amorphous SiO2 with 4.1 OH per nm², 1,2,4-triazole adsorbed, 1.45 nm² cell, gas at 10 Pa by transition-state theory on optB88-vdW//r2SCAN+rVV10 (remark: not checked against measurements; one patch of a glass that a learned potential made; the slab has a lower form) → log10 of the fractional coverage of physisorbed or chemisorbed intact molecules in equilibrium with the gas at 250 °C, not counting reactions -1.0
Ru (0001), bare, hexamethyldisilazane adsorbed, supercell area 1.01 nm², p_gas = 10 Pa by transition-state theory on optB88-vdW//r2SCAN+rVV10 (remark: not checked against measurements) → log10 of the fractional coverage of physisorbed or chemisorbed intact molecules in equilibrium with the gas at 250 °C, not counting reactions -5.0
β-Si3N4(0001) with 6.0 OH and 6.0 NH per nm², acetic acid adsorbed, 1.50 nm² cell, gas at 10 Pa by transition-state theory on r2SCAN+rVV10 (remark: not checked against measurements; the slab has a lower form) → log10 of the fractional coverage of physisorbed or chemisorbed intact molecules in equilibrium with the gas at 250 °C, not counting reactions -5.2
W (110), bare, Mo(C6H6)2 adsorbed on a full inhibitor layer of acetylacetone (enol) (bound by Hacac → C5H7O2* + ½ H2; 2.7 per nm²), less one molecule per cell,, supercell area 1.48 nm², p_gas = 10 Pa by transition-state theory on optB88-vdW//r2SCAN+rVV10 (remark: not checked against measurements; a structure isn't fully relaxed; with estimated vibrations) → log10 of the fractional coverage of physisorbed or chemisorbed intact molecules in equilibrium with the gas at 250 °C, not counting reactions 0.0